{"compound": "anatase cell of 16 TiO₂ units with 4 of its Ti sites occupied by Sb and 1 left vacant", "system": "relaxed to zero stress, lowest-energy configuration sampled, SG P1, axes as in ideal anatase, a ≤ b", "method": "r²SCAN+rVV10", "remark": "not checked against measurements", "a [Å]": 3.812, "b-axis length [Å]": 3.839, "unit-cell dimension c [Å]": 9.604, "V_cell/Z [Å^3]": 35.13, "largest cell-angle deviation Δθ_max from 90° [degrees]": 0.1}
{"compound": "zinc blende ZnO doped with Y on 12.5% of cation sites, charge-compensated by cation vacancies on 6.25% of cation sites", "system": "σ = 0, single SQS configuration, Zn₃₉Y₆O₄₈", "method": "DFT (r2SCAN)", "remark": "not checked against measurements", "lattice constant a [Å]": 4.594}
{"compound": "layered hexagonal phase of Al₀.₆₇Sc₀.₃₃N containing magnesium at 8.33% and silicon at 8.33% of the cation sites, constrained to stay flat", "system": "σ = 0, single SQS configuration, Al₂₄Sc₁₆Si₄Mg₄N₄₈", "method": "r²SCAN+rVV10", "remark": "not checked against measurements", "lattice constant a [Å]": 3.440, "cell length c [Å]": 4.278}
{"compound": "rock salt Zn0.67Mg0.33O with Se on 2.08% of the anion sites", "system": "stress-free, one quasi-random Zn32Mg16O47Se cell", "method": "DFT (LDA)", "remark": "not checked against measurements", "lattice constant a [Å]": 4.224}
{"compound": "zinc blende Al0.67Sc0.33N with Mg on 4.17% of the cation sites and Ti on 4.17% of the cation sites", "system": "stress-free, one quasi-random Al28Sc16Ti2Mg2N48 cell", "method": "DFT (r2SCAN)", "remark": "not checked against measurements", "lattice constant a [Å]": 4.560}
{"compound": "SiO₂", "space_group": "P4₂/mnm, No. 136", "system": "rutile-type", "method": "RPBE", "a [Å]": 4.272, "cell length c [Å]": 2.697, "experimental value": "a = 4.179, c = 2.665 Å (stishovite, 298 K, X-ray diffraction)"}
{"compound": "layered hexagonal (held flat) Al0.75Sc0.25N with Si on 6.25% of the cation sites and compensating vacancies on 2.08% of the cation sites", "system": "clamped to the wurtzite phase's (0001) plane at 0% biaxial strain, one quasi-random Al32Sc12Si3N48 cell", "method": "DFT-PBEsol", "remark": "not checked against measurements", "lattice constant a [Å]": 3.218, "cell length c [Å]": 4.473}
{"compound": "Ti₅Si₃", "space_group": "P6₃/mcm, No. 193", "system": "Mn₅Si₃-type", "method": "DFT (r2SCAN)", "a [Å]": 7.446, "cell length c [Å]": 5.111, "experimental value": "a = 7.465 Å (hexagonal)"}
{"compound": "layered hexagonal phase of AlN containing boron at 8.33% and lanthanum at 8.33% of the cation sites, constrained to stay flat", "system": "σ = 0, single SQS configuration, Al₄₀B₄La₄N₄₈", "method": "DFT (r2SCAN)", "remark": "not checked against measurements", "lattice constant a [Å]": 3.361, "cell length c [Å]": 4.332}
{"compound": "Ca-doped layered hexagonal ZnO (25% of cation sites, layers held flat)", "system": "in-plane lattice fixed to that of wurtzite (0001) at -3% biaxial strain, one Zn₃₆Ca₁₂O₄₈ special quasirandom structure", "method": "r²SCAN+rVV10", "remark": "not checked against measurements", "lattice constant a [Å]": 3.269, "cell length c [Å]": 5.451}
{"compound": "vacancy-compensated Ga-doped rocksalt Zn₀.₆₇Mg₀.₃₃O (Ga on 8.33% and vacancies on 4.17% of all cation sites)", "system": "σ = 0, single SQS configuration, Zn₂₆Mg₁₆Ga₄O₄₈", "method": "DFT (r2SCAN)", "remark": "not checked against measurements", "lattice constant a [Å]": 4.236}
{"compound": "flat-held layered hexagonal Zn₀.₆₇Mg₀.₃₃O containing S substituents on 4.17% of anion sites", "system": "σ = 0, single SQS configuration, Zn₃₂Mg₁₆O₄₆S₂", "method": "DFT-PBEsol", "remark": "not checked against measurements", "lattice constant a [Å]": 3.459, "cell length c [Å]": 4.447}
{"compound": "Sn-doped Sr₅Ti₄O₁₃ (Ruddlesden-Popper phase, 1 Ti replaced per 2 formula units)", "system": "stress-free cell, P1, ideal RP setting with a ≤ b", "method": "DFT-PBEsol", "remark": "not checked against measurements", "a [Å]": 3.898, "b-axis length [Å]": 3.898, "unit-cell dimension c [Å]": 36.061, "V_cell/Z [Å^3]": 273.99, "mean angle subtended at a shared anion by adjacent octahedral cations [degrees]": 172.9}
{"compound": "layered hexagonal phase of GaN containing strontium at 12.5% and germanium at 12.5% of the cation sites, constrained to stay flat", "system": "σ = 0, single SQS configuration, Ga₃₆Sr₆Ge₆N₄₈", "method": "DFT (r2SCAN)", "remark": "not checked against measurements", "lattice constant a [Å]": 3.444, "cell length c [Å]": 4.934}
{"compound": "rutile TiO₂ with 2 Ga_Ti and 1 V_O per 8-f.u. cell", "system": "most stable candidate in the search, (101) layer of P1 symmetry locked in plane to the SnO₂ lattice, rutile prototype axes", "method": "DFT-PBEsol", "remark": "not checked against measurements; for one orientation of the dopants; the film keeps a shear from its dopants' order", "a [Å]": 4.737, "b-axis length [Å]": 4.772, "unit-cell dimension c [Å]": 2.949}
{"compound": "sphalerite-type AlN with Mg and Sn occupying 16.7% and 16.7% of the cation sublattice, respectively", "system": "σ = 0, single SQS configuration, Al₃₂Mg₈Sn₈N₄₈", "method": "DFT (LDA)", "remark": "not checked against measurements", "lattice constant a [Å]": 4.481}
{"compound": "Ca-doped layered hexagonal ZnO (8.33% of cation sites, layers held flat)", "system": "in-plane lattice fixed to that of wurtzite (0001) at +3% biaxial strain, one Zn₄₄Ca₄O₄₈ special quasirandom structure", "method": "DFT-PBEsol", "remark": "not checked against measurements", "lattice constant a [Å]": 3.370, "cell length c [Å]": 4.668}
{"compound": "sphalerite-type GaN with Ca and Sn occupying 4.17% and 4.17% of the cation sublattice, respectively", "system": "σ = 0, single SQS configuration, Ga₄₄Ca₂Sn₂N₄₈", "method": "DFT-PBEsol", "remark": "not checked against measurements", "lattice constant a [Å]": 4.546}
{"compound": "rutile TiO₂ with 4 P_Ti + 1 V_Ti per 12 f.u.", "system": "lowest-energy configuration found, relaxed to zero stress, space group C2, parent rutile axes with a ≤ b", "method": "r²SCAN+rVV10", "remark": "not checked against measurements; the rutile cell is partly reconstructed", "a [Å]": 4.533, "b-axis length [Å]": 4.549, "unit-cell dimension c [Å]": 3.366, "V_cell/Z [Å^3]": 33.69, "largest cell-angle deviation Δθ_max from 90° [degrees]": 13.9}
{"compound": "sphalerite-type AlN with Sr and Zr occupying 4.17% and 4.17% of the cation sublattice, respectively", "system": "σ = 0, single SQS configuration, Al₄₄Sr₂Zr₂N₄₈", "method": "DFT (r2SCAN)", "remark": "not checked against measurements", "lattice constant a [Å]": 4.443}
{"compound": "layered hexagonal (held flat) Al0.75Sc0.25N with Hf on 2.08% of the cation sites and C on 2.08% of the anion sites", "system": "stress-free, one quasi-random Al35Sc12HfCN47 cell", "method": "r²SCAN+rVV10", "remark": "not checked against measurements", "lattice constant a [Å]": 3.404, "cell length c [Å]": 4.273}
{"compound": "rock salt-type AlN:Fe (4.17% of cations)", "system": "σ = 0, single SQS configuration, Al₄₆Fe₂N₄₈", "method": "DFT (r2SCAN)", "remark": "not checked against measurements", "lattice constant a [Å]": 4.050}
{"compound": "zinc blende Zn0.67Mg0.33O with S on 2.08% of the anion sites", "system": "stress-free, one quasi-random Zn32Mg16O47S cell", "method": "DFT (LDA)", "remark": "not checked against measurements", "lattice constant a [Å]": 4.513}
{"compound": "Ruddlesden-Popper Sr₄Ti₃O₁₀ in which potassium occupies 1 of the Sr sites and tantalum occupies 1 of the Ti sites in each 2-formula-unit cell", "system": "lowest-energy ordering found, stress-free, space group C2, RP reference cell with a ≤ b", "method": "r²SCAN+rVV10", "remark": "not checked against measurements", "a [Å]": 3.891, "b-axis length [Å]": 3.892, "unit-cell dimension c [Å]": 28.551, "V_cell/Z [Å^3]": 216.16, "mean angle subtended at a shared anion by adjacent octahedral cations [degrees]": 170.9}